Computed values

Ca2SrSbBO3 [P6_3/mmc, no. 194]; DFT-r2SCAN; computed band gap 2.50 eV
Sn27TiO42 [R3, no. 146]; DFT-HSE06; computed band gap 2.96 eV
Ac2PtSn6 [Cmmm]; DFT-r2SCAN; computed band gap 0.00 eV
Ga2P2HCl [Pmn21]; DFT-HSE06; computed band gap 2.84 eV